DFT results

LDA gives Sn substituting for Si in ZrSiP2 (Pm) (25% Sn) a mean density of states in a window of roughly ±0.4 eV centred on EF of 0.102 states/eV per atom.

PBEsol+SOC gives B2 CoTi (Pm3̄m) a mean density of states in a window of roughly ±0.4 eV centred on EF of 1.157 states/eV per atom, a maximum atom-resolved spin moment of 0.870 μB and a largest magnitude of the atomic orbital moment μL of 0.033 μB.

HSE predicts that tetragonal Ru₂SrP₂ (I4/mmm) has a mean density of states in a window of roughly ±0.4 eV centred on EF of 0.236 states/eV per atom.

GGA-PBEsol predicts that orthorhombic Pb₃Sr₅F (Fmmm) has a mean density of states in a window of roughly ±0.4 eV centred on EF of 0.589 states/eV per atom.

GGA-PBEsol predicts that the neutral point defect Zrᵢ in rhombohedral Mo₂Zr₂C₃ (R3m) (28 atoms/cell) has a mean density of states in a window of roughly ±0.4 eV centred on EF of 0.420 states/eV per atom.

HSE gives the neutral point defect Zr_Hf in tetragonal Zr₃HfCN₃ (P4mm) (32 atoms/cell) a mean density of states in a window of roughly ±0.4 eV centred on EF of 0.247 states/eV per atom.

vdW-DF-C09 predicts that orthorhombic SnCd₃S₂Se₂ (Pmm2) has a mean density of states in a window of roughly ±0.4 eV centred on EF of 0.127 states/eV per atom.

GGA-PBEsol gives V substituting for W in ZnWN2 (P63mc) (1 in 8) a mean density of states in a window of roughly ±0.4 eV centred on EF of 0.088 states/eV per atom.

SG4 predicts that the point defect Ba_K in cubic RuLaK₂O₆ (Fm3̄m) (1/6 substitution) has a mean density of states in a window of roughly ±0.4 eV centred on EF of 0.528 states/eV per atom.

GFN1-xTB (tight binding) predicts that a neutral Si vacancy (site 10 of 12) in Si6C (R3m) (42-atom cell) has a mean density of states in a window of roughly ±0.4 eV centred on EF of 0.262 states/eV per atom.

SOGGA11 gives the point defect Ag_Pt (next to 6 Pt and 6 Rh) in tetragonal Pt₅Rh₃ (I4/mmm) (1/20 substitution) a mean density of states in a window of roughly ±0.4 eV centred on EF of 1.562 states/eV per atom.

rVV10 predicts that the neutral point defect V_Se (site 5 of 6) in trigonal Hf₄SSe₆Te (P3m1) (36 atoms/cell) has a mean density of states in a window of roughly ±0.4 eV centred on EF of 0.359 states/eV per atom.

GGA-PBEsol gives the point defect Hg_Ga in tetragonal GaCu₂Ti₃ (P4/mmm) (1/4 substitution) a mean density of states in a window of roughly ±0.4 eV centred on EF of 1.116 states/eV per atom.

GGA-PBEsol predicts that Mo substituting for Fe in MnFe3Si4 (R3) (1 in 12) has a mean density of states in a window of roughly ±0.4 eV centred on EF of 0.849 states/eV per atom, a spin polarisation of the electronic states near the Fermi level of -0.45 %, a total spin moment per cell of 0.231 μB and a maximum atom-resolved spin moment of 0.076 μB.

optB88-vdW predicts that the point defect Cd_In in tetragonal InPdTiMg (P4mm) (1/8 substitution) has a mean density of states in a window of roughly ±0.4 eV centred on EF of 0.810 states/eV per atom.

GGA-PBEsol gives the point defect Bi_Ta (site 2 of 2) in tetragonal MoW₄Ta₃ (P4/mmm) (1/12 substitution) a mean density of states in a window of roughly ±0.4 eV centred on EF of 0.575 states/eV per atom.

GGA-PBEsol predicts that Si substituting for As (next to 3 Au and 6 Ca) in CaAuAs (P31m) (1 in 9) has a mean density of states in a window of roughly ±0.4 eV centred on EF of 0.212 states/eV per atom.

rVV10 predicts that the neutral point defect Te_Ti in trigonal TiZrSe₃Te (P3m1) (54 atoms/cell) has a mean density of states in a window of roughly ±0.4 eV centred on EF of 0.321 states/eV per atom.

r²SCAN gives In substituting for Zn in HfZnAl2 (P4/mmm) (1 in 8) a mean density of states in a window of roughly ±0.4 eV centred on EF of 0.242 states/eV per atom.

r²SCAN+SOC gives rhombohedral CuBa (R3̄m) a mean density of states in a window of roughly ±0.4 eV centred on EF of 0.770 states/eV per atom.

mBEEF gives the neutral point defect Zn_Zr in hexagonal Zn₃Zr (P6₃/mmc) (24 atoms/cell) a mean density of states in a window of roughly ±0.4 eV centred on EF of 0.440 states/eV per atom.

LDA gives Sr2PdAu5Ga2 (P4mm) a mean density of states in a window of roughly ±0.4 eV centred on EF of 0.372 states/eV per atom.

HSE predicts that the neutral point defect V_Cu in orthorhombic CuSc₃O (Cmcm) (30 atoms/cell) has a mean density of states in a window of roughly ±0.4 eV centred on EF of 0.582 states/eV per atom.

LDA gives the point defect Hf_Ru in hexagonal Ru₂B₃ (P6₃/mmc) (1/16 substitution) a mean density of states in a window of roughly ±0.4 eV centred on EF of 0.246 states/eV per atom.